DD-PBE0 on HSE06 geometries predicts that the Te-F pair (Te_Si–F_i) in diamond cubic Si (charge 0, spin 1/2, about C3v symmetry, nucleus: Si with 4 Si at 2.35 to 2.36 Å, 3.68 Å from the atom with the most spin, mean of 6 alike) (remark: the cell is far too small for this state; sensitive to the k-mesh; the isotropic part lacks core polarization) has an isotropic HFCC of ²⁹Si of -12.3 MHz and a ²⁹Si anisotropic hyperfine parameter b (with A∥ = a + 2b) of -0.55 MHz. PBEsol on HSE06 geometries predicts that the B-vacancy pair (B_Si–v_Si) in 3C-SiC (3C polytype, charge -1, spin 1, about Cs symmetry, nucleus: Si with 4 C at 1.84 to 1.90 Å, 1.84 Å from the atom with the most spin) (remark: the ground state is unsure; may be spin-contaminated; the isotropic part lacks core polarization) has an isotropic HFCC of ²⁹Si of 10.6 MHz and a ²⁹Si anisotropic hyperfine parameter b (with A∥ = a + 2b) of 0.02 MHz. r2SCAN on HSE06 geometries predicts that the Zr-Zr pair (Zr_Si–Zr_Si) in α-quartz SiO2 (charge +1, spin 1/2, about C1 symmetry, nucleus: Si with 4 O at 1.61 Å, 4.24 Å from the atom with the most spin) (remark: the isotropic part lacks core polarization) has an isotropic HFCC of ²⁹Si of -0.64 MHz and a ²⁹Si anisotropic hyperfine parameter b (with A∥ = a + 2b) of -0.24 MHz. HSE06 gives Hg on the Si site in zinc-blende SiGe (an ordered alloy, charge +1, spin 3/2, about Td symmetry, nucleus: Si with 4 Ge at 2.40 Å, 6.8 Å from the atom with the most spin, mean of 12 alike, the lower in isotropic coupling's size of 2 such) (remark: the ground state is unsure; probably depends on the cell's size; sensitive to the k-mesh; the isotropic part lacks core polarization) an isotropic HFCC of ²⁹Si of 0.37 MHz and a ²⁹Si anisotropic hyperfine parameter b (with A∥ = a + 2b) of -0.13 MHz.